| crystal | space group | functional | result |
|---|---|---|---|
| Li₅Ni₄MnO₁₀ | P-1 | r2SCAN+U shifted to the HSE06 gap | refractive index at 589 nm (at 37° from b) 2.58; refractive index at 589 nm (at 8° from a) 2.96; refractive index at 589 nm (at 17° from c) 2.99 |
| CsYCoCl₆ | C2 | r2SCAN+U+rVV10 shifted to the HSE06 gap | refractive index at 589 nm (along c) 1.67; refractive index at 589 nm (along a) 1.68; refractive index at 589 nm (along b) 1.68 |
| C₁₄H₈CuN₄S₂ | C2/c | r2SCAN+rVV10 shifted to the HSE06 gap | refractive index at 589 nm (at 54° from c) 1.60; refractive index at 589 nm (along b) 1.96; refractive index at 589 nm (at 31° from a) 2.26 |
| langasite-type Ba₃Fe₃NbSi₂O₁₄ | - | r2SCAN+U shifted to the HSE06 gap | refractive index at 589 nm (across c) 1.92; refractive index at 589 nm (along c) 1.98 |
| Y₆IrBr₁₀ | P-1 | r2SCAN+rVV10 shifted to the HSE06 gap | refractive index at 589 nm (at 7° from a) 2.20; refractive index at 589 nm (nearly perpendicular to the ac plane) 2.53; refractive index at 589 nm (at 12° from c) 2.63 |
| YAgSe₂ | P-3m1 | r2SCAN shifted to the HSE06 gap | refractive index at 589 nm (across c) 3.17; refractive index at 589 nm (along c) 3.16 |
| Pb2MgCl6 | P42/mnm | r2SCAN+rVV10 shifted to the HSE06 gap | refractive index at 589 nm (across c) 1.97; refractive index at 589 nm (along c) 2.02 |
| NaTlBr₄ | Cmcm | r2SCAN+rVV10 shifted to the HSE06 gap | refractive index at 589 nm (along a) 2.02; refractive index at 589 nm (along b) 2.07; refractive index at 589 nm (along c) 2.14 |
| Zn3Ga2Cr12Se24 | I-4m2 | r2SCAN shifted to the HSE06 gap | refractive index at 589 nm (across c) 3.67; refractive index at 589 nm (along c) 3.70 |
| C₆H₂Cl₃NO₂ | P-1 | r2SCAN+rVV10 shifted to the HSE06 gap | refractive index at 589 nm (at 37° from a) 1.73; refractive index at 589 nm (at 53° from c) 1.94; refractive index at 589 nm (at 39° from c) 2.14 |
| LaY(AsO₄)₂ | I-4 | r2SCAN shifted to the HSE06 gap | refractive index at 589 nm (across c) 1.90; refractive index at 589 nm (along c) 1.88 |
| Li₂MnSiSe₄ | Pmn2₁ | r2SCAN shifted to the HSE06 gap | refractive index at 589 nm (along a) 2.32; refractive index at 589 nm (along b) 2.27; refractive index at 589 nm (along c) 2.32 |
| molybdenyl nitrate (MoO₂(NO₃)₂) | P2₁/c | r2SCAN+rVV10 shifted to the HSE06 gap | refractive index at 589 nm (at 22° from c) 1.90; refractive index at 589 nm (along b) 1.93; refractive index at 589 nm (at 44° from a) 2.01 |
| V₂OF₅ | P1 | r2SCAN+U shifted to the HSE06 gap | refractive index at 589 nm (at 47° from b) 1.68; refractive index at 589 nm (at 36° from a) 1.92; refractive index at 589 nm (at 45° from b) 2.15 |
| Cr4V2O9 | P-3c1 | r2SCAN+U shifted to the HSE06 gap | refractive index at 589 nm (across c) 2.38; refractive index at 589 nm (along c) 2.41 |
| Gd₅Co₂O₁₂ | P1 | r2SCAN+U shifted to the HSE06 gap | refractive index at 589 nm (at 5° from a) 2.31; refractive index at 589 nm (along c) 2.71; refractive index at 589 nm (nearly perpendicular to the ac plane) 3.28 |
| Gd₃YFe₄O₁₂ | Pm | r2SCAN+U shifted to the HSE06 gap | refractive index at 589 nm (along b) 2.27; refractive index at 589 nm (at 3° from a) 2.30; refractive index at 589 nm (nearly perpendicular to the ab plane) 2.32 |
| C₁₂H₁₂Cl₂CoN₂ | P-1 | r2SCAN+rVV10 shifted to the HSE06 gap | refractive index at 589 nm (at 42° from a) 1.63; refractive index at 589 nm (at 31° from c) 1.77; refractive index at 589 nm (at 49° from b) 1.81 |
| Li₂HgI₄ | I-42m | r2SCAN+rVV10 shifted to the HSE06 gap | refractive index at 589 nm (across c) 2.19; refractive index at 589 nm (along c) 2.15 |
| Mg₂HfSnO₆ | R3 | r2SCAN shifted to the HSE06 gap | refractive index at 589 nm (across c) 1.92; refractive index at 589 nm (along c) 1.89 |
| ytterbium oxyhydroxide (YbO(OH)) | P2₁/m | r2SCAN shifted to the HSE06 gap | refractive index at 589 nm (perpendicular to the ab plane) 1.78; refractive index at 589 nm (along b) 1.83; refractive index at 589 nm (along a) 1.85 |
| C₃H₄FeO₅ | Pc | r2SCAN+U+rVV10 shifted to the HSE06 gap | refractive index at 589 nm (perpendicular to the bc plane) 1.58; refractive index at 589 nm (along b) 1.64; refractive index at 589 nm (along c) 1.75 |
| Cs₃PmV₂O₈ | P-3m1 | r2SCAN shifted to the HSE06 gap | refractive index at 589 nm (across c) 1.88; refractive index at 589 nm (along c) 1.90 |
| CoInTiTe₃ | P2₁/m | r2SCAN+rVV10 shifted to the HSE06 gap | refractive index at 589 nm (at 13° from c) 3.54; refractive index at 589 nm (at 13° from b) 4.17; refractive index at 589 nm (perpendicular to the bc plane) 4.13 |